Computed values

1. TmAgMo2O8 in P4/nnc, no spin: r²SCAN D_calc 6.46 g/cm³
2. Sr₂GdMoO₆ in P2₁/c: r2SCAN+U D_calc 6.14 g/cm³, E_hull (compound itself excluded from the hull) 10 meV per atom
3. brownmillerite Sr₂ScGaO₅: r²SCAN D_calc 4.81 g/cm³, E_hull (compound itself excluded from the hull) -30 meV per atom, cohesive energy per atom 5.80 eV per atom
4. beta-Mo₂N, NM calculation: r²SCAN D_calc 9.53 g/cm³, cohesive energy per atom 5.67 eV per atom, DOS at the Fermi level 0.675 per eV per atom; vs measured: Mo2N (β, tetragonal, I41/amd): density = 9.3 g/cm³
5. CuPt-ordered Ga₀.₅Al₀.₅As: r2SCAN+rVV10 D_calc 4.53 g/cm³, E_hull (compound itself excluded from the hull) 3 meV per atom, cohesive energy per atom 3.74 eV per atom
6. Nb₃AsTe₃ in P6₃/m: GGA-PBEsol D_calc 7.44 g/cm³, E_hull (compound itself excluded from the hull) -22 meV per atom, DOS at the Fermi level 0.33 per eV per atom
7. raspite-type PbWO₄: r2SCAN+rVV10 D_calc 8.52 g/cm³, E_hull (compound itself excluded from the hull) -70 meV per atom, cohesive energy per atom 5.92 eV per atom; vs measured: density = 8.46 g/cm³ (raspite, natural mineral, specific gravity)
8. CaLaSn2 in Pmmn: r²SCAN D_calc 5.51 g/cm³, E_hull (compound itself excluded from the hull) 22 meV per atom, cohesive energy per atom 3.97 eV per atom, DOS at the Fermi level 0.53 per eV per atom
9. Ta₂Nb₈C₉ in C2, NM calculation: r²SCAN D_calc 9.01 g/cm³, cohesive energy per atom 7.84 eV per atom, DOS at the Fermi level 0.321 per eV per atom
10. Rb18La5TiSb12O36 in Cm: HSE06 D_calc 4.64 g/cm³, E_hull (compound itself excluded from the hull) 34 meV per atom
11. α-CuV₂O₆: r2SCAN+rVV10 D_calc 4.52 g/cm³, E_hull (compound itself excluded from the hull) -20 meV per atom, cohesive energy per atom 5.62 eV per atom
12. NaLi₂In₆ in Immm: r²SCAN D_calc 5.58 g/cm³, E_hull (compound itself excluded from the hull) 19 meV per atom, cohesive energy per atom 2.32 eV per atom, DOS at the Fermi level 0.25 per eV per atom
13. spinel Ag₂MoO₄: r2SCAN+rVV10 D_calc 6.32 g/cm³, E_hull (compound itself excluded from the hull) -16 meV per atom, cohesive energy per atom 4.70 eV per atom; vs measured: density = 6.18 g/cm³ (cubic, 298 K)
14. Ag₂BeSnS₄ in I4̄: r2SCAN+rVV10 D_calc 4.68 g/cm³, E_hull (compound itself excluded from the hull) 17 meV per atom, cohesive energy per atom 3.77 eV per atom
15. Sb₂AsSe in Cm: r2SCAN+D4 D_calc 6.31 g/cm³, E_hull (compound itself excluded from the hull) 122 meV per atom, DOS at the Fermi level 0.32 per eV per atom
16. LaCuSb₂ in P4/nmm: r2SCAN+rVV10 D_calc 7.49 g/cm³, E_hull (compound itself excluded from the hull) -15 meV per atom, cohesive energy per atom 4.33 eV per atom, DOS at the Fermi level 0.35 per eV per atom
17. ordered AgIn₀.₅Ga₀.₅Te₂ in I4̄: r²SCAN D_calc 5.84 g/cm³, E_hull (compound itself excluded from the hull) 1 meV per atom, cohesive energy per atom 2.86 eV per atom
18. Nb4B3C2 in Cmcm: r²SCAN D_calc 7.42 g/cm³, E_hull (compound itself excluded from the hull) -2 meV per atom, cohesive energy per atom 7.38 eV per atom, DOS at the Fermi level 0.18 per eV per atom
19. KBiW₂O₈ in C2/c: r²SCAN D_calc 7.46 g/cm³, E_hull (compound itself excluded from the hull) -13 meV per atom, cohesive energy per atom 5.67 eV per atom; vs measured: density = 7.57 g/cm³ (single crystal)
20. ScNi3B2 in Imma: r²SCAN D_calc 6.62 g/cm³, E_hull (compound itself excluded from the hull) 0 meV per atom, cohesive energy per atom 5.62 eV per atom, DOS at the Fermi level 0.55 per eV per atom
21. La₃₁Sb in Pm3̄m: r²SCAN D_calc 6.37 g/cm³, cohesive energy per atom 3.95 eV per atom, DOS at the Fermi level 1.68 per eV per atom
22. Tb₂FeC₄ in Ibam: r²SCAN D_calc 7.70 g/cm³, E_hull (compound itself excluded from the hull) 2 meV per atom, DOS at the Fermi level 0.04 per eV per atom
23. MgAs₂O₄ in P4₂/mbc: r²SCAN D_calc 4.04 g/cm³, E_hull (compound itself excluded from the hull) -29 meV per atom, cohesive energy per atom 4.51 eV per atom
24. NiNb₃S₆ in P6₃22: r²SCAN D_calc 5.05 g/cm³, E_hull (compound itself excluded from the hull) -9 meV per atom, cohesive energy per atom 5.34 eV per atom, DOS at the Fermi level 0.30 per eV per atom; vs measured: density = 5.15 g/cm³ (X-ray)